monoclinic C8H6Te2 (P2_1/c) / HSE06+D3 / average of the 2 shortest interatomic distances from the Te site: 2.061 Å
TeO2 (C2) / rev-vdW-DF2 / average of the 2 shortest interatomic distances from the Te site: 1.937 Å
monoclinic N2Te3O2 (C2/c) / rev-vdW-DF2 / average of the 2 shortest interatomic distances from the Te site: 2.007 Å